Computed values

## amorphous Ta50Ti50 oxide
r²SCAN+rVV10 results
remark: a learned potential made the glass
optical dielectric constant: 4.94
static dielectric constant (electronic + ionic): 25.0

## amorphous Sn73Al27 oxide
r²SCAN+rVV10 results
remark: a learned potential made the glass; this method failed its lab check; its conductivities tend to be low
thermal conductivity at 100 K from Allen-Feldman theory: 0.422 W m⁻¹ K⁻¹
thermal conductivity at 150 K from Allen-Feldman theory: 0.587 W m⁻¹ K⁻¹
thermal conductivity at 200 K from Allen-Feldman theory: 0.708 W m⁻¹ K⁻¹
thermal conductivity at 250 K from Allen-Feldman theory: 0.796 W m⁻¹ K⁻¹
thermal conductivity at 400 K from Allen-Feldman theory: 0.940 W m⁻¹ K⁻¹
thermal conductivity at 500 K from Allen-Feldman theory: 0.985 W m⁻¹ K⁻¹

## amorphous B70Si30 oxide
r²SCAN+rVV10 results
remark: a learned potential made the glass
harmonic phonon specific heat at 100 K: 0.321 J/(g K)
harmonic phonon specific heat at 150 K: 0.468 J/(g K)
harmonic phonon specific heat at 200 K: 0.601 J/(g K)
harmonic phonon specific heat at 250 K: 0.720 J/(g K)
harmonic phonon specific heat at 300 K: 0.826 J/(g K)
harmonic phonon specific heat at 400 K: 0.998 J/(g K)

## a-(Ta₂O₅)₀.₈₆(Nb₂O₅)₀.₁₄
r²SCAN+rVV10 results
remark: a learned potential made the glass; this method failed its lab check; its conductivities tend to be low
thermal conductivity at 100 K from Allen-Feldman theory: 0.365 W m⁻¹ K⁻¹
thermal conductivity at 150 K from Allen-Feldman theory: 0.489 W m⁻¹ K⁻¹
thermal conductivity at 200 K from Allen-Feldman theory: 0.577 W m⁻¹ K⁻¹
thermal conductivity at 250 K from Allen-Feldman theory: 0.640 W m⁻¹ K⁻¹
thermal conductivity at 400 K from Allen-Feldman theory: 0.749 W m⁻¹ K⁻¹
thermal conductivity at 500 K from Allen-Feldman theory: 0.786 W m⁻¹ K⁻¹